Calculated properties

## sodium silver fluoride Na5AgF6 (P2/m, no. 10), ε_[100] = +1.6%, uniaxial
PBE results
longest distance from Ag to its first shell of neighbours: 2.509 Å
mean transverse strain: -0.457 %

## Ag-Cu-Sn compound Ag3Cu3Sn2 (Pmm2, no. 25)
PBEsol results
longest distance from Ag to its first shell of neighbours: 3.020 Å

## AgInSTe (I212121), -2.25% uniaxial strain along [010]
PBEsol results
longest distance from Ag to its first shell of neighbours: 2.756 Å
mean transverse strain: 1.017 %

## Ag-Cu-Ni-Sn compound AgCu3Ni2Sn2 (Pmm2, no. 25), ε_[100] = +1.5%, uniaxial
r2SCAN results
longest distance from Ag to its first shell of neighbours: 2.869 Å
mean transverse strain: -0.592 %

## ε-Ag3Sn (Pmmn), +2.4% biaxial strain in the (010) plane
PBE results
longest distance from Ag to its first shell of neighbours: 3.135 Å
strain normal to the (010) plane: -2.077 %

## W-Ag compound W3Ag (P2/m, no. 10), ε_[010] = -2%, uniaxial
PBE results
longest distance from Ag to its first shell of neighbours: 3.360 Å
mean transverse strain: 0.964 %

## Mo-Ag compound MoAg (Cmmm, no. 65), ε_[100] = +3%, uniaxial
PBEsol results
longest distance from Ag to its first shell of neighbours: 3.453 Å

## AgO (silver(II) oxide) (P21/c, no. 14), +0.8% (001) biaxial strain
PBE results
longest distance from Ag to its first shell of neighbours: 2.131 Å
strain normal to the (001) plane: -0.735 %

## Ag-Cu-Sn compound Ag2CuSn (Pmn21, no. 31), -1% (001) biaxial strain
r2SCAN results
longest distance from Ag to its first shell of neighbours: 3.024 Å
strain normal to the (001) plane: 1.367 %

## Ag-In-Sn compound Ag3In2Sn (P4/mmm, no. 123), ε_[100] = +2.25%, uniaxial
r2SCAN results
remark: doubtful
longest distance from Ag to its first shell of neighbours: 3.185 Å

## silver titanium fluoride Ag5Ti2F13 (C2/m, no. 12), +1.5% (001) biaxial strain
PBEsol results
longest distance from Ag to its first shell of neighbours: 2.677 Å
strain normal to the (001) plane: -1.933 %

## AgBiO2 (Pmc21), +1% biaxial strain in the (001) plane
PBE results
longest distance from Ag to its first shell of neighbours: 2.598 Å